With r2SCAN-D4//ωB97X-D3(BJ), we obtain for the reaction GeClI(g) + e⁻ → GeI⁺(g) + Cl(g) + 2e⁻ (remark: not checked against measurements) a 0 K thermochemical limit for the reaction of 11.28 eV.
Calculations on a Ga atom (bonded to 4 O; 2.91 Å from the defect) at an O vacancy (charge +2; the missing O was bonded to 2 In and 1 Ga; nearest metals In at 2.4 Å, In at 2.5 Å, Ga at 2.9 Å, Ga at 3.0 Å and Zn at 3.1 Å) in InGaZnO4 in a low-density amorphous state at 5.53 g/cm³ with r2SCAN (remark: not checked against measurements; a learned potential made the glass; without the cell's charged background, about 0.2 eV higher per unit of positive charge; with the core hole its sign may differ) yield an initial-state contribution to the Ga 1s binding energy shift from the average over Ga atoms in the defect-free film of -0.02 eV and a Ga 1s binding energy shift in the initial-state approximation, relative to the same atom without the defect of 0.01 eV.
With PBE0-D3(BJ)//ωB97X-D3(BJ), we obtain for the gas-phase dissociative electron attachment e⁻ + BCl(OH2) → B(OH2)⁻ (as loosely held pieces) + Cl (remark: not checked against measurements) a 0 K thermochemical limit for the reaction of -0.45 eV.
Calculations on AlN (wurtzite), Sc content 27.1% of cation sites ((0001) layer under equibiaxial strain of 0%, one Al35Sc13N48 special quasi-random cell, domain-wall-free polarity inversion through the h-BN-like layered structure) with r2SCAN+rVV10 (remark: this method missed its lab check; real films switch at far lower fields) yield an ideal coercive field from the steepest point of the switching energy profile, forward of 26.2 MV/cm and an intrinsic E_c from the steepest slope of the path (backward) of 25.8 MV/cm.
With ωB97M-V/SMD//B3LYP-D4, we obtain for the rupture of the Si–N linkage upon NH2O⁻ attack on Si(NH2)3–NH2 (a molecular model of silicon nitride) in aqueous media (3 extra explicit H2O, [etchant] = 1 M, associative pathway) (remark: this method missed its lab check; ωB97M-V's Si-N barriers are far below those from measured etch rates) a contribution of the gas-phase electronic energy to Δ‡G at T = 25 °C of -41.0 kJ mol⁻¹, a solvation part of ΔG_act (continuum model, T = 25 °C) of 30.8 kJ mol⁻¹, a ZPE contribution to ΔG‡ at 25 °C of 10.5 kJ mol⁻¹, a thermal enthalpy component of the free energy barrier at 25 °C of -1.1 kJ mol⁻¹ and a −TΔS‡ at 25 °C of 52.7 kJ mol⁻¹.
With r2SCAN-D4//ωB97X-D3(BJ), we obtain for the gas-phase dissociative ionization e⁻ + BH(NMe3) → BH⁺ + NMe3 + 2 e⁻ (remark: not checked against measurements; a ground state's spin is unsure) a 0 K thermochemical limit for the reaction of 10.63 eV.
Calculations on an O atom (neighbours Ga at 1.83 Å (which has 4 O), Ga at 1.99 Å (5 O), Ga at 2.09 Å (5 O), Ga at 2.09 Å (5 O)) in glassy Ga2O3 (non-defective cell, melt-quench realization 3, spectrum broadened by 1 eV, photon energies calibrated using the experimental ZnO peak) with r2SCAN with half a core hole (remark: such values missed their lab check; a learned potential made the glass) yield an oxygen K-edge photoabsorption onset (defined by σ reaching 0.25 Mb) of 533.32 eV, a centre of gravity of the oxygen K-edge X-ray absorption spectrum over 528–548 eV of 539.58 eV, an E_peak (O K-edge XAS, peak 1 of 2) of 535.0 eV and an O K-edge absorption peak energy (2nd of 2 peaks) of 538.5 eV.
Calculations on CH4 on chlorinated monoclinic HfO2(-111) with 2.3 singly coordinated (terminal) and 6.9 bridging Cl per nm² (molecular adsorption, coverage 0.76 nm⁻²) with r2SCAN+rVV10 yield a minimum non-bonding separation of adsorbate H from surface Cl of 3.10 Å and a largest change in d(C–H) from the free to the adsorbed molecule of 0.002 Å.
Calculations on the loss of one F atom from adsorbed AlF2 to the Mo(111) surface, leaving AlF* and F* with rev-vdW-DF2 (remark: this method puts whole depositions too far uphill) yield a reaction energy relative to isolated adsorbed species, without coadsorbate interactions of 0.40 eV.
With ωB97X-D3(BJ), we obtain for the gas-phase protolysis Mo(N(CH3)2)4 + CH3OH → Mo(N(CH3)2)3(CH3O) + HN(CH3)2 a change in entropy from reactants to products at 298 K and 1 bar of 27.2 J/(mol K) and a ΔZPE of reaction of 3.3 kJ mol⁻¹.
With PBEsol, we obtain for Sn3AuBa in I4mm, tetragonal (DFT-r2SCAN optimised crystal structure) a ballistic conductance per unit area across the (001) plane of 0.134 ×10¹⁵ S/m², a ballistic conductance per unit area across the (100) plane of 0.380 ×10¹⁵ S/m², a ballistic conductance per unit area across the (110) plane of 0.376 ×10¹⁵ S/m², a ballistic conductance per unit area across the (101) plane of 0.351 ×10¹⁵ S/m² and a ballistic conductance per unit area across the (111) plane of 0.362 ×10¹⁵ S/m².
Calculations on the Cl-loss channel forming ZnCl(CO)⁻ in DEA to gaseous ZnCl2(CO) with ωB97M-V//ωB97X-D3(BJ) (remark: not checked against measurements) yield a 0 K thermochemical limit for the reaction of 2.30 eV.
With r2SCAN+rVV10, we obtain for the reaction SiH2Cl* → SiH* + HCl(g) (elimination from an adsorbed fragment; the group's Cl leaves with one of its own H atoms) at the two atoms of one dimer (Ge-SiH2Cl and Ge-H) on otherwise H-covered Ge(001)-2×1 (2.56 nm² cell) (remark: not checked against measurements) an activation barrier relative to the start of the reaction pathway of 2.88 eV and an energy barrier of the reverse surface reaction, from adsorbed products of 0.34 eV.
Calculations on Ti at the Cu(111)/Ti-terminated TiN(111) coincidence interface (one solute atom per 0.66 nm², with TiN strained -2.4% and -2.4% to fit a 4:3 surface-cell match at 30° rotation) with PBEsol (remark: not checked against measurements; an idealized interface, with no sites tried inside the TiN) yield a segregation energy at the most stable site, relative to a substitutional site in bulk Cu (negative = favorable segregation) of -0.13 eV.
With r2SCAN on r2SCAN+rVV10 geometries, we obtain for a Cl atom (bonded to Ta of the surface; Cl-surface Ta 2.41 Å) of reacted Cl2 (split into 2 × Cl (on Ta)) on distorted form of the adsorbate-free c-TaN(100) surface (coverage 0.65 × 10¹⁴ cm⁻²) (remark: the thin slab distorts; the surface is metastable, as it has a lower form; other products may be lower) a Cl Bader charge (ground state) of -0.67 e, a net Bader charge of the core-ionized chlorine atom, core-hole charge included of -0.01 e and an adsorbate Bader electron gain in the core-hole state (overstates charge transfer) of 0.38.
With RPBE, we obtain for the Si-terminated fluorite CoSi2(111) / 4 atomic planes of bcc Ta(110) / Si-terminated fluorite CoSi2(111) junction (layers given from bottom to top, coincidence supercell of 5:8:5 surface cells, strain ≤ 1%, close-packed directions rotated by 25° then 25° from one crystal to the next, both leads in the same orientation) (remark: the same calculation in r2SCAN missed its lab check; an idealized interface) an adhesion work at the Ta/top CoSi2 interface of 3.22 J/m².
Calculations on the recoil ejection of Au from the surface of adsorbate-free Au(111) (kick along the outward normal to the Au atom, which has 9 Au-Au bonds to the surface and is outermost, 0.87 nm² cell at 0 K) with r2SCAN molecular dynamics (remark: this method missed its lab check on differences between elements' cohesive energies; from the kinematics of one elastic head-on hit from behind, so not a sputtering threshold) yield a minimum incident He ion energy to reach the recoil threshold of 56.3 eV, a minimum incident Ne ion energy to reach the recoil threshold of 13.0 eV, a minimum incident Ar ion energy to reach the recoil threshold of 7.84 eV, a minimum incident Kr ion energy to reach the recoil threshold of 5.25 eV, a minimum incident Xe ion energy to reach the recoil threshold of 4.58 eV and an electron energy E_e required to produce the threshold recoil in a head-on elastic collision of 304 keV.
Calculations on a Pt atom occupying a Ga lattice site in CuAu-type GaInAs2 (overall spin moment 0 μB when the defect charge is +1, 1 μB when it is 0) with DD-r2SCAN (remark: the spin is unsure; such values missed their lab check) yield a full width at half maximum of the emission band at 0 K for electron capture at charge +1 of 0.09 eV and an emission FWHM at 0 K for hole capture in charge state 0 of 0.08 eV.
Calculations on a substitutional Cu impurity in elemental silicon-I (defects of charge -1 at 1×10²⁰ cm⁻³, 300 K, single-mode relaxation time approximation, no scattering by free electrons or holes) with r2SCAN + T-matrix and Boltzmann transport (remark: this method missed its lab check on dopants that give free carriers; rough, as its electronic state depends on the k-points; sensitive to a small gap between the defect's levels) yield an upper cutoff frequency for 50% of the cumulative phonon thermal conductivity of 1.4 THz and a MFP at the 50% point of the phonon thermal conductivity accumulation function of 800 nm.
With detailed balance with unit sticking on optB88-vdW//rev-vdW-DF2, we obtain for iPr-dad adsorbed on Al/Co-terminated CoAl(110) (iPr-dad: 1,4-diisopropyl-1,4-diazabutadiene) (remark: the same calculation in rev-vdW-DF2 missed its lab check on binding energies) a log10(k_d/s⁻¹) for desorption at 200 °C of -13.6, a log10(k_d/s⁻¹) for desorption at 300 °C of -7.8 and a log10(k_d/s⁻¹) for desorption at 400 °C of -3.7.
Calculations on a Pd atom occupying a Si lattice site in zinc-blende SiGe (ordered-alloy cell, N↑ − N↓ equivalent to 1 μB with defect charge +1 and 0 μB with defect charge 0) with r2SCAN + one-dimensional multiphonon theory with HSE06 coupling (remark: the same atoms are lower as another defect; the spin is unsure; from an extrapolated curve; near or past the s-wave limit, so it only shows fast capture; such values missed their lab check badly, and real capture can be far faster) yield a σ_p(T = 300 K) for direct multiphonon capture of a hole at a defect of charge 0 of 1e-13 cm².
With r2SCAN, we obtain for P_N at the PSF on the (11-20) plane in gallium(III) nitride in P63mc, hexagonal (1/2[1-101] translation, in the 0 charge state) (remark: not checked against measurements) an E_seg at the site nearest the fault plane, negative for binding of -0.226 eV.
Calculations on a single W vacancy in amorphous W39Si23N38 (arithmetic mean over sites) with r2SCAN (remark: not checked against measurements; a learned potential made the glass; sites were chosen for an easy hop of the host's atom) yield a ΔE_f relative to bulk tungsten of 1.14 eV.
With rev-vdW-DF2, we obtain for F substituting for one Ti atom at a depth of 4.2 Å in Al-terminated γ-TiAl(110) (hkl relative to the 4-atom cell axes, relaxed F position is off-site) a z(F) − z(top atoms of clean surface) of -3.47 Å, an off-centre displacement of the fluorine atom of 1.07 Å, a F–Al NN distance of 1.94 Å, a F–Ti NN distance of 2.18 Å, a q_Bader(F) of -0.95 e and a maximum displacement of the host atoms of 0.14 Å.